Computed values

the insertion of GaBr into H3C-SiH3
functional: CCSD(T) at the basis limit
insertion barrier height: 215.45 kJ mol⁻¹
ΔEr: 0.19 kJ mol⁻¹